DFT results

formula; space group; case; method; remark; result
Ni2TeSe3; R-3m; sheet, 2-layer-thick film; PBEsol+DMFT; -; "largest lasting moment of a d shell in the paramagnet 0.087 μB; largest instantaneous moment of a d shell 1.101 μB; mass enhancement of the quasiparticles 1.112"
Co2Pt2Ni3; R-3m; Fe_{Ni} (next to 6 Co and 6 Ni), 16.7% Fe-doped; PBEsol+DMFT; -; "largest lasting moment of a d shell in the paramagnet 2.096 μB; largest instantaneous moment of a d shell 2.543 μB"
ScHfRhCo; F-43m; Au substituting for Rh, 1 in 8; PBEsol+DMFT; -; "largest lasting moment of a d shell in the paramagnet 0.552 μB; largest instantaneous moment of a d shell 1.501 μB"
ilmenite NiTiO3; R-3; Si substituting for Ti, 1 in 8; PBEsol+DMFT; not the ground state; "largest lasting moment of a d shell in the paramagnet 1.853 μB; largest instantaneous moment of a d shell 1.896 μB"
Rb2LiCrI6; P-3m1; -; PBEsol+DMFT; -; "largest lasting moment of a d shell in the paramagnet 3.373 μB; largest instantaneous moment of a d shell 3.553 μB"
SrCrMn2F8; Cmmm; -; PBEsol+DMFT; not the ground state; "largest lasting moment of a d shell in the paramagnet 4.926 μB; largest instantaneous moment of a d shell 4.933 μB"
Hf2Ti2N3; C2/m; -; PBEsol+DMFT; -; "largest lasting moment of a d shell in the paramagnet 0.100 μB; largest instantaneous moment of a d shell 1.500 μB; mass enhancement of the quasiparticles 1.111"
Zr3VN4; R-3m; -; PBEsol+DMFT; -; "largest lasting moment of a d shell in the paramagnet 1.862 μB; largest instantaneous moment of a d shell 2.387 μB"
Mn4AuC2As; P-6m2; neutral Mn vacancy (site 2 of 2), 32-atom cell; PBEsol+DMFT; -; "largest lasting moment of a d shell in the paramagnet 2.504 μB; largest instantaneous moment of a d shell 2.950 μB"
Sr2CuSi2O7; P-421m; N substituting for O (site 1 of 3), 3.57% N; PBEsol+DMFT; doubtful: the run may have ended in a false, metastable or unconverged electronic or spin state; "largest lasting moment of a d shell in the paramagnet 0.954 μB; largest instantaneous moment of a d shell 0.982 μB"
Zr4TiN5; I4/m; -; PBEsol+DMFT; -; "largest lasting moment of a d shell in the paramagnet 0.193 μB; largest instantaneous moment of a d shell 1.449 μB; mass enhancement of the quasiparticles 1.105"
FeCo2Al3; P4/mmm; (110) surface, 8.0 Å slab; PBEsol+DMFT; -; "largest lasting moment of a d shell in the paramagnet 1.746 μB; largest instantaneous moment of a d shell 2.207 μB; mass enhancement of the quasiparticles 2.481"
Pd2Au5Zn; Pbam; -; PBEsol+DMFT; -; "largest lasting moment of a d shell in the paramagnet 0.009 μB; largest instantaneous moment of a d shell 0.585 μB"
VW3N4; Imm2; (100) surface, 5.7 Å film; PBEsol+DMFT; -; "largest lasting moment of a d shell in the paramagnet 0.713 μB; largest instantaneous moment of a d shell 1.860 μB; mass enhancement of the quasiparticles 1.276"
FePt3Ni3; R3m; (11-20) surface, 4.0 Å slab; PBEsol+DMFT; -; "largest lasting moment of a d shell in the paramagnet 2.881 μB; largest instantaneous moment of a d shell 2.999 μB"
PtPdAuGa; P4mm; -; PBEsol+DMFT; -; "largest lasting moment of a d shell in the paramagnet 0.021 μB; largest instantaneous moment of a d shell 0.692 μB; mass enhancement of the quasiparticles 1.008"
ferberite (FeWO4); P2/c; (001) surface, 4.9 Å film; PBEsol+DMFT; -; "largest lasting moment of a d shell in the paramagnet 3.821 μB; largest instantaneous moment of a d shell 3.849 μB"
PtPdTe2Se2; Pc; P substituting for Te (next to 1 Pd, 2 Pt and 1 Se), 1 in 8; PBEsol+DMFT; -; "largest lasting moment of a d shell in the paramagnet 0.052 μB; largest instantaneous moment of a d shell 0.825 μB"
CoGa2Al6; Immm; (001) surface, 6.2 Å slab; PBEsol+DMFT; -; "largest lasting moment of a d shell in the paramagnet 0.066 μB; largest instantaneous moment of a d shell 1.297 μB; mass enhancement of the quasiparticles 1.057"
Ni2Si (dinickel silicide); -; (100) film, about 8 Å thick, with palladium in place of the outermost nickel; PBEsol+DMFT; -; "largest lasting moment of a d shell in the paramagnet 0.034 μB; largest instantaneous moment of a d shell 0.980 μB; mass enhancement of the quasiparticles 1.164"
V2CS2; P-3m1; sheet, 2-layer-thick film; PBEsol+DMFT; -; "largest lasting moment of a d shell in the paramagnet 0.117 μB; largest instantaneous moment of a d shell 1.746 μB; mass enhancement of the quasiparticles 1.164"
Co2Pd2Ni5; -; (100) film, about 10 Å thick (on the ordered crystal's own axes), with Pt for the outermost Co; PBEsol+DMFT; -; "largest lasting moment of a d shell in the paramagnet 1.535 μB; largest instantaneous moment of a d shell 1.855 μB; mass enhancement of the quasiparticles 3.098"
TiTaO4; P2/c; (010) surface, 11.3 Å slab; PBEsol+DMFT; -; "largest lasting moment of a d shell in the paramagnet 0.935 μB; largest instantaneous moment of a d shell 1.327 μB"
Ti2Zn5Sn; Pbam; -; PBEsol+DMFT; -; "largest lasting moment of a d shell in the paramagnet 0.224 μB; largest instantaneous moment of a d shell 1.764 μB"
Fe6Pt2PdNi; P4mm; -; PBEsol+DMFT; -; "largest lasting moment of a d shell in the paramagnet 2.624 μB; largest instantaneous moment of a d shell 2.828 μB"
MnPd10; C2/m; (001) surface, 5.9 Å film; PBEsol+DMFT; -; "largest lasting moment of a d shell in the paramagnet 4.082 μB; largest instantaneous moment of a d shell 4.160 μB"
TiNbMoZn; P4mm; -; PBEsol+DMFT; -; "largest lasting moment of a d shell in the paramagnet 0.110 μB; largest instantaneous moment of a d shell 1.763 μB; mass enhancement of the quasiparticles 1.121"
Sc3RhGaAl2Sn2; Amm2; -; PBEsol+DMFT; -; "largest lasting moment of a d shell in the paramagnet 0.000 μB; largest instantaneous moment of a d shell 1.162 μB; mass enhancement of the quasiparticles 1.009"
MnNi2Al3; -; (110) film, about 8 Å thick, with gallium in place of the outermost aluminum; PBEsol+DMFT; -; "largest lasting moment of a d shell in the paramagnet 3.029 μB; largest instantaneous moment of a d shell 3.287 μB"
Fe5GaP; P4/mmm; Co_{Fe} (12-fold site), sublattice concentration 1/20; PBEsol+DMFT; -; "largest lasting moment of a d shell in the paramagnet 2.123 μB; largest instantaneous moment of a d shell 2.479 μB"
tetragonal SrCuO2; -; Ga_{Cu}, sublattice concentration 1/8; PBEsol+DMFT; -; "largest lasting moment of a d shell in the paramagnet 0.579 μB; largest instantaneous moment of a d shell 0.923 μB"
CoNi4; R-3m; -; PBEsol+DMFT; -; "largest lasting moment of a d shell in the paramagnet 0.937 μB; largest instantaneous moment of a d shell 1.655 μB"